Simulation summary

According to PBEsol+D3(BJ), InAlGa2P2Sb2 [P1] (remark: doubtful: it includes the strain energy of another functional's geometry) has an energy of mixing from InGa3P2Sb2 and InAl3P2Sb2 in the C2 structure of 0.850 meV/atom.